Simulation summary

According to r2SCAN with HSE06 band edges, Co in an interstitial position in zinc blende AlP (under the most favourable growth conditions for the dopant, Δμ_Co = -0.33 eV relative to the elemental phase) (remark: a lower state may be missing; not checked against measurements) has an E_form at the VBM (q = +2) of 0.39 eV, an E_form at the VBM (q = +1) of 0.48 eV, an E_form at the VBM (q = 0) of 2.22 eV, an E_form at the VBM (q = -1) of 4.26 eV and a formation energy ΔEf with the Fermi level at the center of the bandgap of 1.62 eV.
According to rev-vdW-DF2, HI on clean CoSi2(111) with a Si-Co-Si trilayer termination (intact molecule, surface coverage 0.91 nm^-2) (remark: not checked against measurements; at best metastable, as a reacted form is lower in r2SCAN+rVV10) has an adsorption energy, defined as E(adsorbate/surface) − E(surface) − E(free adsorbate) of -0.32 eV.
At the PBEsol on r2SCAN+rVV10 geometries level, B1 MgO with 1 substitutional Be on the Mg sublattice per 16-formula-unit supercell ((001)-oriented film under +1% biaxial strain, monoclinic Cm phase, pseudocubic axes with a ≤ b) (remark: this method missed its lab check) shows an ion-clamped dielectric constant in the a direction of 3.20, an ion-clamped dielectric constant along b of 3.20 and an optical-frequency dielectric constant for E ∥ c of 3.17.
According to PBE0-D3(BJ)/SMD//B3LYP-D4, Si-N bond breaking by H2O (NH3-assisted, aqueous, Si3N4 cluster model Si(OH)3-NH2) (3 additional explicit water molecules, 1 M etchant, associative mechanism) (remark: this method missed its lab check; in ωB97M-V/SMD it lies below a neighboring minimum, so is no barrier from that side) has a relative Gibbs energy of TS2 (hydrogen transfer, 25 °C, separated reactants as zero) of 7.4 kJ/mol.
At the ωB97M-V/SMD//B3LYP-D4 level, silicon–carbon bond scission by the OH⁻ ion in water for SiC or SiCO modeled as the cluster Si(OH)3-CH2SiH3 (no further explicit waters, etchant at 1 mol/L, associative path) (remark: this method missed its lab check; with so few waters the separated reactants lie too high, so the etchant seems too reactive) shows an Eel(reactant complex) − Eel(separated reactants) of -82.3 kJ/mol, a TS1 electronic energy relative to the free reactants (Si-O bond forms) of -32.6 kJ/mol, an electronic energy of INT (adduct) relative to infinitely separated reactants of -66.7 kJ/mol, an electronic energy of the second transition state (Si–C bond breaking with hydrogen transfer) with respect to the isolated reactants of 0.7 kJ/mol and an electronic energy of the post-reactive complex measured from the reactants at infinite separation of -153.5 kJ/mol.
According to ωB97M-V/SMD//B3LYP-D4 with no outer waters, the aqueous conversion of [Ce(HPO4)(H2O)8]⁺ (tricapped trigonal prismatic, doublet, ligand bound by 1 phosphoryl O, protonated at phosphoryl O) to [Ce(HPO4)(H2O)6]⁺ (capped trigonal prismatic, doublet, ligand bound by 1 phosphoryl O, protonated at phosphoryl O) (balanced by liquid water; ligand, in any protonation state: phosphate) (remark: not checked against measurements) has a standard Gibbs energy change (ΔG°, 25 °C) of 11.0 kJ/mol.
At the optB88-vdW//r2SCAN+rVV10 level, the reaction pyridine → C5H5N* (in which the surface's Si-Si bond parts) on silicon (100) surface, 2×1 dimer reconstruction, with one hydrogen atom on each dimer atom (1.18 nm² supercell) (remark: not checked against measurements) shows a reaction energy before product desorption, relative to the separated reactants of -0.19 eV.
According to transition-state theory on ωB97M-V//r2SCAN+rVV10, the reaction [CH3S]* + Hf(NMe2)4 → NMe2* + [CH3S]Hf(NMe2)3 (Hf(NMe2)4 = tetrakis(dimethylamido)hafnium) at a full inhibitor layer of methanethiol (bound by MeSH + OH* → CH3S* + H2O; 3.3 per nm²), less one molecule per cell, on amorphous HfO2 with 6.7 OH/nm² (1.19 nm² supercell, gas pressure 10 Pa) (remark: not checked against measurements; from a constrained structure, not a true saddle; one patch of a glass that a learned potential made; the products lie above the transition state; with estimated vibrations) has a decadic logarithm of the rate coefficient in s⁻¹ for reaction out of the adsorbed state at 250 °C of 7.4.